Computed values

zincblende GaP in F$\bar{4}$3m, Pt on the Ga site, charge +1, spin 1, about Cs symmetry, nucleus: Ga with 4 P at 2.35 to 2.38 Å, 3.86 Å from the atom with the most spin, mean of 2 alike / r2SCAN on HSE06 geometries (remark: the ground state is unsure) / ∫(ρ↑ − ρ↓) dV over the atom's Voronoi cell: 0.025 electrons
silicon nitride wet-etch step in which H2O cleaves the Si-N bond of the model cluster Si(NH$_{2}$)$_{2}$(OH)-NHSiH$_{3}$ in aqueous solution, 1 additional explicit water molecule(s), neat water, associative pathway / ωB97M-V/SMD//B3LYP-D4 (remark: this method missed its lab check; in ωB97M-V/SMD it lies below a neighboring minimum, so is no barrier from that side) / ΔG of TS2 vs. separated reactants (H transfer, 25 °C): 45.1 kJ/mol / Gibbs free energy change at 25 °C from the isolated reactants to the third transition state (transfer of hydrogen): 43.5 kJ/mol
freestanding ZrO$_{2}$ membrane with (001) faces and 6 cation layers, derived from the monoclinic P21/c polymorph, 2×1, bare, 2 Sc for Zr and 1 O vacancy per cell (54 Å²), dopants in the cation layer just beneath the outermost one / one-shot HSE06 on r2SCAN+rVV10 orbitals and geometries (remark: the same calculation in r2SCAN+rVV10 missed its lab check; includes a move of the O vacancy to the surface; the doped film is only metastable with the dopants in the middle; includes a rearrangement of a face with the dopants in the middle) / ΔE$_{seg}$ from the slab center, negative if favorable: -0.327 eV per Sc
amorphous Ga$_{2}$O$_{3}$, O atom (bonded to 3 Ga at 1.88 to 1.96 Å), melt-quench model no. 8, without defects / LAK on r2SCAN geometries (remark: such values missed their lab check; a learned potential made the glass) / ¹⁷O NMR quadrupolar coupling parameter C_Q: 3.11 MHz
wurtzite AlN in P63mc, Ge on Al's site next to Zr on Al's site, charge -1, spin 1/2, about Cs symmetry, nucleus: N with 3 Al at 1.88 to 1.90 Å and 1 Ge at 1.98 Å, 4.09 Å from the atom with the most spin, mean of 2 alike / hybrid DFT (HSE06) / ¹⁴N principal hyperfine coupling constant (smallest in magnitude): 8.92 MHz / ¹⁴N principal hyperfine coupling constant (middle by magnitude): 9.12 MHz / ¹⁴N HFC tensor principal value of greatest magnitude: 12.3 MHz / core spin-polarisation contribution to the ¹⁴N Fermi contact term: -0.75 MHz
In-Ga-Zn oxide (amorphous, 10:1:1 metal atomic ratio), O atom (bonded to 4 In at 2.09 to 2.21 Å), melt-quench model no. 6, without defects / LAK on r2SCAN geometries (remark: such values missed their lab check; a learned potential made the glass) / ¹⁷O NMR quadrupolar coupling parameter C_Q: 2.02 MHz
the reaction AlHCl2* → AlHCl* + Cl* on Al/Cu-terminated η2-CuAl(001) (axes b < c < a) / RPBE//rev-vdW-DF2 (remark: this method puts whole depositions too far uphill) / ΔE of reaction with adsorbates at infinite separation: -0.16 eV
surface reaction SiH(CH$_{3}$)$_{3}$_ads → SiH(CH$_{3}$)$_{2}$_ads + CH$_{3}$_ads on Mo(110) with a F precoverage of 10.7 × 10¹⁴ atoms/cm², cell cross-section 1.12 nm^2 / RPBE//rev-vdW-DF2 (remark: the layer rearranges into a higher form than its reference, and a lower one may exist; the layer has a lower arrangement that the search missed; only an estimate, as no saddle converged) / activation energy from the adsorbed reactant: 2.06 eV
the reaction RhO(MeCp)* → Rh(MeCp)* + O* on Rh(100) / r2SCAN+rVV10//rev-vdW-DF2 (remark: the same calculation in rev-vdW-DF2 missed its lab check; a bond is so stretched that an adsorbate may be little more than its pieces) / activation energy from the adsorbed reactant: 0.31 eV
In-Ga-Zn oxide (amorphous, 2:1:3 metal atomic ratio), O atom (neighbours Zn at 1.98 Å (which has 4 O), Ga at 2.05 Å (4 O), In at 2.12 Å (6 O), Zn at 2.13 Å (5 O); 2.41 Å from the defect) at interstitial H (charge -1; as H on metal; nearest metals Ga at 1.6 Å, In at 1.9 Å, Zn at 2.7 Å, Zn at 3.0 Å and Ga at 3.2 Å) / HSE06 ΔSCF on r2SCAN geometries (remark: not checked against measurements; a learned potential made the glass; usually not the lowest form at this charge; without the cell's charged background, about 0.2 eV higher per unit of positive charge) / O 1s binding energy relative to the average for oxygen in the defect-free film: -0.82 eV
the aqueous equilibrium [Hg(CH3N5)(OH)(H2O)2]⁺ + CH2N5⁻ ⇌ [Hg(CH2N5)2(H2O)2] + H2O, ligand, in any protonation state: 5-aminotetrazolate / LC-ωPBE-D3(BJ)/SMD//B3LYP-D4 with no outer waters (remark: the same calculation in ωB97M-V/SMD missed its lab check; the method's mean absolute error on like measurements is 10.4 log units) / log₁₀ K$_{bind}$ (25 °C): 10.0
wurtzite GaN in P6$_{3}$mc, Cd on the Ga site neighboring Mg on the Ga site, charge -1, spin 1/2, about Cs symmetry, nucleus: Mg with 4 N at 2.02 to 2.05 Å, part of the defect, 2.05 Å from the atom with the most spin / r2SCAN on HSE06 geometries (remark: the isotropic part lacks core polarization) / A$_{iso}$(²⁵Mg): 3.42 MHz / anisotropic ²⁵Mg hyperfine coupling constant b (A∥ = a + 2b): -0.46 MHz
gallium arsenide GaAs in F$\bar{4}$3m, Cu in an interstitial site at the Ga core of the sessile vacancy-type Frank partial, b = 1/3⟨111⟩, ξ = ⟨110⟩, SF plane (111), best core geometry from the search, supercell length 16.0 Å per defect along the line / DFT (r2SCAN) (remark: this method missed its lab check in Si; includes the potential of a charged line, which depends on the cell) / dislocation binding energy of the defect with charge +1, positive if attractive: 0.72 eV
pristine (10$\bar{1}$0) facet of hexagonal wurtzite ZnO, etch step SF4(g) → F (on 2 Zn) + SF3 (on 1 O) (SF4 breaking its S-F bond), supercell cross-section 1.34 nm² / RPBE//r2SCAN+rVV10 (remark: not checked against measurements; a barrierless path may exist; the path starts from an adduct; the saddle covers only a later part of the step) / activation barrier relative to the adsorbed reactants: 0.05 eV / ΔE‡ measured from the separated reactants: -0.43 eV
beta-Si3N4 in P63/m, C on N's site next to a vacancy of N, on the N site with 3 Si neighbours at a mean 1.74 Å and the N site with 3 Si neighbours at a mean 1.74 Å, net spin 0 μB at charge -2 and 1 μB at charge -3 / HISS (remark: the pair isn't bound at some charges; such values missed their lab check) / E$_{opt}$ (vertical), electron photoionization to the conduction band from charge -3: 1.36 eV / E$_{em}$ for hole capture at q = -3 (vertical, if radiative): 5.27 eV
(111)-stacked superlattice of SrO and BaO, both in the sodium chloride structure, layers 3 and 1 cation planes thick, unstressed R$\bar{3}$m cell, pseudo-cubic axes ordered a ≤ b ≤ c / r2SCAN+rVV10 (remark: this method missed its lab check) / soft-mode frequency along the a axis: 190 cm-1 / polar soft-mode frequency ω$_{SM}$ along b: 190 cm-1 / ω$_{soft}$ (E ∥ c): 190 cm-1 / soft-mode fraction of the ionic dielectric constant along a: 0.58 / fractional soft-mode contribution to ε$_{ion}$ along b: 0.58 / soft-mode fraction of the ionic dielectric constant along c: 0.58
amorphous gallium-zinc oxide (5:1 Ga:Zn), Ga atom (bonded to 4 O; 2.98 Å from the defect) at an O vacancy (charge +2; the missing O was bonded to 3 Ga; nearest metals Ga at 1.9 Å, Ga at 2.6 Å, Ga at 2.8 Å, Ga at 3.0 Å and Ga at 3.0 Å) / HSE06 on r2SCAN geometries (remark: such values missed their lab check; a learned potential made the glass; includes a lasting rearrangement of the glass) / ⁷¹Ga quadrupolar coupling constant C_Q: 19.2 MHz
Ir(cod)Cp adsorbed on Ir(100), cod: 1,5-cyclooctadiene / detailed balance with unit sticking on optB88-vdW//rev-vdW-DF2 (remark: the same calculation in rev-vdW-DF2 missed its lab check on binding energies) / lg(k$_{des}$/s⁻¹) at T = 200 °C: -0.4 / lg(k$_{des}$/s⁻¹) at T = 300 °C: 2.7 / lg(k$_{des}$/s⁻¹) at T = 400 °C: 4.8
gas-phase addition step Nb((CH$_{3}$)$_{3}$CN)(N(CH$_{3}$)$_{2}$)3 + BCl$_{3}$ → Nb(BCl$_{2}$NC(CH$_{3}$)$_{3}$)(N(CH$_{3}$)$_{2}$)3Cl / ωB97M-V//ωB97X-D3(BJ) / Eckart tunneling correction factor for the highest transition state at 100 °C: 1 / Eckart tunneling correction factor for the highest transition state at 200 °C: 1 / Eckart tunneling correction factor for the highest transition state at 300 °C: 1 / Eckart tunneling correction factor for the highest transition state at 400 °C: 1
CH$_{3}$O adsorbed on the (0001) surface of Ru precovered with 1.9 chd per nm², 1.59 nm² cell, chd: 1,3-cyclohexadiene / rev-vdW-DF2 / minimum bond length from adsorbed-species oxygen to surface ruthenium: 2.14 Å / intra-adsorbate C–H bond length: 1.10 Å / intra-adsorbate C–O bond length: 1.43 Å
ordered Hf$_{0.5}$Zr$_{0.5}$O$_{2}$ in P2$_{1}$, Ar at an interstitial site, ordered phase of the alloy / DD-RSH-CAM (remark: this charge state isn't settled) / shortest Ar–Hf bond length, q = +4: 2.47 Å / shortest Ar–O bond length, q = 0: 2.41 Å / shortest Ar–O bond length, q = -2: 2.41 Å / shortest Ar–O bond length, q = -4: 2.42 Å
ordered AlSb$_{0.75}$As$_{0.25}$ in P$\bar{4}$3m, B at an interstitial site, ordered alloy, under the most favorable growth conditions for the defect, Δμ_B = -0.06 eV relative to the elemental phase / r2SCAN+rVV10 with HSE06 band edges (remark: a lower state may be missing; not checked against measurements) / formation energy with the Fermi level at midgap: 3.50 eV
α-Al$_{2}$O$_{3}$, Ge on the Al site neighboring Ge on the Al site, charge +1, spin 1/2, about C3 symmetry, nucleus: O with 4 Al at 1.85 to 1.97 Å, 4.19 Å from the atom with the most spin, mean of 3 alike / PBEsol on HSE06 geometries (remark: this charge is never the stable one) / a$_{iso}$(¹⁷O): -4.96 MHz / A$_{dip}$(¹⁷O) (A∥ = A$_{iso}$ + 2A_dip): -0.64 MHz / ¹⁷O nuclear quadrupole coupling e²Qq/h: 2.09 MHz / ∫(ρ↑ − ρ↓) dV over the atom's Voronoi cell: 0.004 electrons
amorphous In-Ga oxide (In:Ga = 2:1), O atom (of a hydroxyl; neighbours Ga at 1.89 Å (which has 4 O), In at 2.33 Å (6 O), In at 2.35 Å (6 O); H at 1.003 Å; 1.0 Å from the defect) at interstitial H (charge +1; as a hydroxyl; nearest metals Ga at 2.3 Å, In at 2.4 Å, Ga at 2.6 Å, In at 3.0 Å and In at 3.4 Å) / r2SCAN with half a core hole (remark: such values missed their lab check; a learned potential made the glass) / O K-edge onset energy relative to that of the same atom in the defect-free cell: 1.85 eV / ΔE$_{centroid}$ (O K-edge XAS, relative to the same atom without the defect): 1.32 eV